Simulation summary

Mg₂Ta₂O₇ (space group C2/m) by mBJ -> median energy of the optical transitions 10.38 eV
Sr₂NiO₃Cl (space group P4/nmm) by PET-OMat-S (machine-learned potential) -> elastic constant C44 41.71 GPa, Poisson's ratio (Hill average) 0.227, longitudinal speed of sound in a polycrystal 4.803 km/s, transverse speed of sound in a polycrystal 2.856 km/s, elastic Debye temperature 373.7 K
Cs₃AuGe₄ (space group Pmmn), +2.4% biaxial (001) strain at constant perpendicular cell length by DFT (PBEsol) -> computed smallest direct gap 0.981 eV
NbCoSi (space group F-43m) by DFT (PBEsol) -> formation energy -0.70 eV/atom
Hg₂Mg₃Se₅ (space group R3m) by SevenNet-0 (machine-learned potential) -> elastic constant C44 12.38 GPa, Poisson's ratio (Hill average) 0.353, longitudinal speed of sound in a polycrystal 3.564 km/s, transverse speed of sound in a polycrystal 1.700 km/s, elastic Debye temperature 186.3 K
wurtzite-stannite Cu2ZnGeS4 (space group Pmn21), +0.8% uniaxial strain along [010] by DFT (r2SCAN) -> longest distance from Cu to its first shell of neighbours 2.306 Å, mean transverse strain -0.232 %
carbonyl sulfide (space group R3m), +1% (101̄0) biaxial strain by TASK (remark: doubtful) -> electron effective mass 3.40 m_e
HfSn₂PtS₈ (space group P3m1), +2.4% (0001) biaxial strain by GW (G0W0@HSE06) -> computed band gap 1.58 eV